First-principles data

Within transition-state theory on rev-vdW-DF2//r2SCAN+rVV10 (no better than guessing on published processes), the initial uptake of (2,4-dimethylpentadienyl)(ethylcyclopentadienyl)ruthenium with no inhibitor on Si(100)-(2×1), with one H on each dimer atom versus amorphous SiO2 with 4.1 OH per nm² (precursor at 10 Pa) (remark: this method missed its lab check on sticking probabilities; first steps on ideal surfaces, not a film's selectivity; one patch of a glass that a learned potential made; the limits are for a further step that takes 1 s or no time; the slab has a lower form; this approach missed its lab check on selectivity; uptake on SiO2 is rough) is found to have a lower limit of log₁₀[r_uptake(H-terminated Si)/r_uptake(SiO2)] at 150 °C of -15.8 and a high end of the range of log10(rate of uptake on Si with H termination / rate on SiO2) at 150 °C of -6.4.